rocksalt KF, structure from r2SCAN relaxation
functional: mTASK
computed band gap: 11.39 eV
measured: band gap 10.9 eV